Simulation summary

Formula & Space group & Functional & R(450 nm) [%] & R(550 nm) [%] & R(633 nm) [%] & R(650 nm) [%] \\
\hline
CaCu5-type Cu$_{5}$La & - & r2SCAN & 46 & 51 & 60 & 64 \\
Co$_{2}$CaB$_{2}$ & I4/mmm & r2SCAN & 27 & 40 & 44 & 44 \\